According to rev-vdW-DF2, a single N atom bound to the Al/Ni-terminated NiAl(110) slab already bearing 10.7 O adatoms per nm² (0.94 nm² cell) (remark: this method missed its lab check on clean surfaces; the surface itself rearranges) has a formation energy (against NH3(g) and H2(g)) of 0.30 eV and a change in adsorption energy from the clean surface (positive if weaker) of -0.13 eV.
At the PBEsol ΔSCF on r2SCAN+rVV10 geometries level, a surface Ru atom (bonded to H, 6 Al and 4 Ru, and to Si of the adsorbate; 0.1 Å above the adsorbate-free surface's top heavy atom; one of 2 alike) beside reacted SiH3(NMe2) (split into C2H7NSi (on Al and Ru) and 2 × H (on Ru)) on clean (110)-oriented RuAl surface (coverage 1.00 per nm²) (remark: its lab check passed, but had no case like this; its calibration, in a metal, may not carry over; other products may be lower) shows a core-level Ru 3d5/2 binding energy (from the Fermi level, calibrated to one measured line) of 278.92 eV.
According to rev-vdW-DF2, the surface reaction CH3CH(CH3)NC* + O* ⟶ CH3CH(CH2)NC* + OH* on the Ni(111) slab has a C-H distance in the transition state (breaking bond) of 1.50 Å, a H-O distance in the transition state (forming bond) of 1.23 Å, a magnitude of the transition state's imaginary frequency (rigid slab) of 1535 cm-1, a net Bader charge on the adsorbate in the transition state of -1.12 e and a zero-point correction to the forward barrier of -0.21 eV.
According to LDA, Y-doped antipolar orthorhombic Pbca Hf0.5Zr0.5O2 with 6.25% Y on the cation sites and 1.56% charge-compensating O vacancies on the O sites (clamped to the polar phase's (111) plane at -3% biaxial strain, in its own lowest orientation, one quasi-random Hf15Zr15Y2O63 cell) (remark: not checked against measurements) has an energy relative to the polar Pca21 film of -11.1 meV per formula unit.